Simulation summary

| Crystal | Functional | Remark | Result |
|---|---|---|---|
| a-Lu0.8Hf0.2O1.6–germanium interface | r2SCAN meta-GGA | a learned potential made the glass; this method failed its lab check | dielectric layer mass density 9.292 g/cc; relative permittivity of the insulating film at optical frequencies 3.752 |
| Nb3Ga2/In2AsP(001) Schottky junction | r2SCAN with HSE06 band edges | this method failed its lab check | Schottky barrier height for electrons -0.15 eV; Schottky barrier height for holes 0.90 eV |
| chromium/aluminum nitride (0001) Schottky junction | r2SCAN with HSE06 band edges | this method failed its lab check | Schottky barrier height for electrons 2.98 eV; Schottky barrier height for holes 2.62 eV |
| yttrium/beryllium telluride (001) Schottky junction | r2SCAN meta-GGA | - | interface energy -1.54 J/m^2 |